Calculations on PuNaO2 (C2/c, No. 15) with r2SCAN yield a net magnetic moment μ of 1.2 Bohr magnetons per atom.

With r2SCAN, we obtain for ZnNi9Si2 (P4/mmm, No. 123) a net magnetic moment μ of 0.2 Bohr magnetons per atom.

Calculations on ZnCo3Zr4 (Pmm2, No. 25) with r2SCAN yield a net magnetic moment μ of 0.0 Bohr magnetons per atom.

Calculations on RuCo3Y3 (Cmcm, No. 63) with r2SCAN yield a net magnetic moment μ of 0.0 Bohr magnetons per atom.

Calculations on Al4ZnZr5 (P4/mmm, No. 123) with r2SCAN yield a net magnetic moment μ of 0.0 Bohr magnetons per atom.

Calculations on CrLiKCl6 (C2, No. 5) with r2SCAN+U+rVV10 yield a net magnetic moment μ of 0.2 Bohr magnetons per atom.

With r2SCAN, we obtain for NbLaGe (P4/nmm, No. 129) a net magnetic moment μ of 0.2 Bohr magnetons per atom.

With r2SCAN, we obtain for EuSrRaSbO6 (C2/c, No. 15) a net magnetic moment μ of 0.6 Bohr magnetons per atom.